Tersoff (force field) gives Si7C (Amm2) (+2.25% shear strain between [100] and [001]) (remark: without LO-TO splitting) a highest Γ-point phonon frequency of 791 cm^-1.
DFT (r2SCAN) gives WSiGe (P3_212) (remark: without LO-TO splitting) a highest Γ-point phonon frequency of 361 cm^-1.
M11 gives Cs2PbZn2Te4 (cesium lead zinc telluride) (C2/m) a calculated E_gap of 5.9 eV.
r²SCAN+D4 predicts that CaB2SiS6 (P1) has an orientationally averaged electronic relative permittivity εr,∞ of 5.518 and a static refractive index n(0) averaged over directions of 2.349.